Task: estimate the HSE06 result for CdPbAs2 (#115) (remark: doubtful: it includes the strain energy of another functional's geometry).
Answer: formation energy -0.04 eV/atom

Q: What does r²SCAN give for In5GaAs2Sb4 (#5) (biaxially strained by +1.5% in the (001) plane)?
A: The lattice constant a is 14.41 Å, the lattice constant b is 6.422 Å, the lattice constant c is 8.893 Å, the density is 5.481 g/cm³, the mean distance to the nearest neighbour is 2.673 Å and the shortest distance from As to its first shell of neighbours is 2.542 Å.

Task: estimate the PBEsol result for GaAlIn2As4 (#10).
Answer: calculated band gap 0.00 eV

Q: What does PBEsol give for Cs2LiSbBr6 (Fm-3m)?
A: The volume is 33.0 Å³/atom.

Task: estimate the PBEsol result for Fe2Pd3Zn (#123).
Answer: formation energy -0.20 eV/atom

Q: What does LAK give for Mg2Sc6C (Fm-3m) (remark: doubtful: it includes the strain energy of another functional's geometry)?
A: The formation energy is -0.24 eV/atom.

Task: estimate the PET-OMAD-S (machine-learned potential) result for TaZrN2 (P-62m).
Answer: shear modulus (Hill average) 163.6 GPa, Young's modulus (Hill average) 409.1 GPa, elastic constant C11 485.1 GPa, elastic constant C12 146.2 GPa, elastic constant C13 144.1 GPa and elastic constant C33 634.0 GPa

Q: What does HSE06 give for Sn3Pb5 (#215)?
A: The calculated band gap is 0.00 eV.

Q: What does r²SCAN give for K3Ag3P2 (#166)?
A: The static dielectric constant is 12.2.

Task: estimate the HSE06 result for Ca2IrPtZn (#8).
Answer: density of states within about 0.4 eV of the Fermi level 0.255 states/eV per atom

Task: estimate the OFR2 result for Ta2TiVSi4 (#25).
Answer: volume 14.8 Å³/atom

Q: What does r²SCAN give for ZrCo2As2 (#139)?
A: The density of states within about 0.2 eV of the Fermi level is 0.369 states/eV per atom, the spin polarisation near the Fermi level is -13.45 % and the largest spin moment on one atom is 0.776 μB.

Q: What does GFN1-xTB (tight binding) give for InGa3N3As (#8)?
A: The lowest optical phonon at the zone centre (negative if imaginary) is 45.57 cm⁻¹.

Q: What does PBEsol give for NbVRuC (#164)?
A: The phonon-limited resistivity at 300 K is 43.0 μΩ cm.

Task: estimate the mTASK result for SrMg2Ti2O7 (#44) (uniaxial strain ε = -1% along [100]).
Answer: calculated smallest direct gap 4.082 eV

Q: What does HSE06 give for MgPt2In (#139) (biaxially strained by -3% in the (001) plane)?
A: The volume is 16.0 Å³/atom.

Task: estimate the SevenNet-0 (machine-learned potential) result for Ir3Ga2Al (#123) (biaxially strained by +1.5% in the (001) plane).
Answer: energy relative to the unstrained cell 2.192 meV/atom and mean in-plane stress, positive in tension 1.780 GPa

Q: What does r²SCAN give for Ta2CuPdAl2 (#12)?
A: The volume is 14.9 Å³/atom.

Task: estimate the PBEsol result for In4BiSb2Se (#121) (biaxially strained by +1% in the (100) plane).
Answer: density of states within about 0.2 eV of the Fermi level 0.263 states/eV per atom, energy relative to the unstrained cell 0.847 meV/atom and mean in-plane stress, positive in tension 0.381 GPa

Q: What does PET-OMat-S+D3(BJ) (machine-learned potential) give for BaAlSnH (#156)?
A: The volume is 23.7 Å³/atom.

Task: estimate the PBEsol result for Ga2Al2As3Sb (R3m).
Answer: lowest optical phonon at the zone centre (negative if imaginary) 43.51 cm⁻¹, mean lattice thermal conductivity at 300 K 23.38 W/(m K), lattice thermal conductivity across the c axis at 300 K 27.70 W/(m K) and mean lattice thermal conductivity at 300 K with a single isotope of each element 23.69 W/(m K)

Q: What does HSE06 give for Mg2YIn5O2 (#139) (remark: doubtful: the cell and its end members may not have kept one structure)?
A: The energy of mixing from MgY3O and MgIn3O in the Pm-3m structure is -162.1 meV/atom.

Task: estimate the WC result for Tl2PtBr4Cl2 (#139).
Answer: volume 26.8 Å³/atom

Q: What does LAK give for Sn5Si2C (P3m1)?
A: The formation energy is 0.47 eV/atom.

Q: What does HSE12 give for WFe3Si2 (P4/mmm) (-0.75% uniaxial strain along [100])?
A: The lowest optical phonon at the zone centre (negative if imaginary) is 114.4 cm⁻¹.

Task: estimate the PBEsol result for KInCl2 (#166).
Answer: calculated smallest direct gap 1.245 eV

Q: What does B3LYP give for Al3PAs2 (#36)?
A: The calculated band gap is 3.12 eV.

Task: estimate the LDA result for NbVMn2 (#225).
Answer: Poisson's ratio (Hill average) 0.316, longitudinal speed of sound in a polycrystal 6.944 km/s, transverse speed of sound in a polycrystal 3.599 km/s and elastic Debye temperature 518.9 K

Q: What does PBEsol give for Ta2W2MoN5 (#156) (uniaxial strain ε = +0.8% along [0001])?
A: The volume is 10.3 Å³/atom.

Task: estimate the PET-OMat-S (machine-learned potential) result for BaLaS2F (#129) (biaxially strained by +1% in the (100) plane).
Answer: energy relative to the unstrained cell 1.603 meV/atom and mean in-plane stress, positive in tension 0.972 GPa

Q: What does MACE-MPA-0 (machine-learned potential) give for NbNi8 (#139)?
A: The shear modulus (Hill average) is 86.38 GPa, the Young's modulus (Hill average) is 227.9 GPa, the elastic constant C11 is 354.4 GPa, the elastic constant C12 is 102.3 GPa, the elastic constant C13 is 174.3 GPa and the elastic constant C33 is 281.4 GPa.

Q: What does LDA give for Cu2STe (#115)?
A: The lowest optical phonon at the zone centre (negative if imaginary) is 53.07 cm⁻¹.